Computed values

Rb2K2ZrPo4 (space group P-42c, no. 112)
functional: DFT (r2SCAN)
calculated smallest direct gap: 2.38 eV